Simulation summary

Within vdW-DF-C09, BiCsGeI6 in P312, no. 149 (remark: doubtful: it relaxed to a cell whose proportions differ from the given one's by over 8%) is found to have a Voigt–Reuss–Hill shear modulus of 3.35 GPa, a Young's modulus (Voigt–Reuss–Hill average) of 9.27 GPa, a C11 of 23.68 GPa, a C12 of 16.03 GPa and a C13 of 9.41 GPa.
Within PET-OMat-S (machine-learned potential), Mn8Nb3Zn in P3m1, no. 156 is found to have a ΔHf of -0.1 eV/atom.
Within DFT (PBEsol), Mo8Ta in I4/mmm, no. 139 is found to have a calculated bandgap energy of 0.0 eV.
Pt2Se3Te3Ti in P31m, no. 157 was studied in rev-vdW-DF2, where its mean atomic volume equals 24 Å³ per atom.
Within DFT (PBEsol), AgAu3Ge in C2/c, no. 15 is found to have an avg. NN distance at the Ge site (12 neighbors) of 2.891 Å.
Within DFT (PBEsol), Fe3Sn2 in R-3m, no. 166 (-3% biaxial strain parallel to (0001)) is found to have a relative change in the (0001) interplanar spacing of 1.692 %.
Within SevenNet-l3i5 (machine-learned potential), BaBe2ZnB2O6F2 in P-3 is found to have a mean atomic volume of 11 Å³ per atom.
L21 AlCo2Zr was studied in PBEsol+DMFT, where its maximum dynamically screened moment of a d shell in the paramagnetic state equals 0.379 Bohr magnetons, its largest instantaneous d-shell moment m_inst equals 1.431 Bohr magnetons and its quasiparticle mass renormalization equals 1.723.